First-principles data

According to r2SCAN ΔSCF on r2SCAN+rVV10 geometries, a surface O atom (bonded to H and Hf, and to Hf of the adsorbate; accepting an H bond from O, donating an H bond to O; 2.3 Å below the adsorbate-free surface's top heavy atom) beside the adsorbed product of the step O-H* + O-Hf(C5H5)(NMe2)2* → (O)2Hf(C5H5)(NMe2)* + HNMe2 (earlier: HfCp(NMe2)3 binds at O-H and loses NMe2 as HNMe2) on a-HfO2 with OH coverage of 6.7 nm⁻² (adsorption density 0.84 nm⁻²) (remark: its lab check passed, but had no case like this; one small patch, and a learned potential made the glass; the product may have lower forms) has a core-level O 1s binding energy (from the vacuum level of the adsorbate-free surface, calibrated to one measured line) of 536.01 eV, a core-level O 1s binding-energy shift (relative to the substrate's own line) of 1.66 eV, an initial-state part of the O 1s shift (relative to the substrate's own line) of 0.87 eV and a final-state (screening) part of the O 1s shift (relative to the substrate's own line) of 0.79 eV.